Computed values

crystal, space group, case, theory, remark, V/N [Å³/atom]
orthorhombic ZnB2CSi, Pmn2_1, uniaxial [100] strain of +1.2%, CHGNet 0.3.0 (machine-learned potential), doubtful: it relaxed to a cell whose proportions differ from the given one's by over 8%, 13